When an H atom (neighbours Ga at 1.55 Å (which has 3 O); nearest O at 2.72 and 2.81 Å) at interstitial H (charge -1; as H on metal; nearest metals Ga at 1.6 Å, Zn at 2.9 Å, Ga at 3.2 Å, In at 3.2 Å and Ga at 3.3 Å) in glassy InGaZnO4 is calculated with DFT (r2SCAN) (remark: such values missed their lab check, which had only other elements; a learned potential made the glass; usually not the lowest form at this charge), the ²H quadrupole coupling constant C_Q is 0.077 MHz and the electric field gradient asymmetry parameter is 0.04.